D03 Fe₃Ga (Fm3̄m) by r2SCAN meta-GGA -> magnetization M 1.91 μ_B/atom
GaAl₃Sb₄ (Amm2) by r2SCAN meta-GGA -> transverse sound velocity v_t of the polycrystalline aggregate 2.708 km s⁻¹, θ_D^el 290.0 K
In₂BP₂As (I4̄m2) by MACE-MPA-0 (machine-learned potential) -> average volume per atom 21.7 Å3/atom
β-divanadium nitride by DFT-LDA -> average volume per atom 10.0 Å3/atom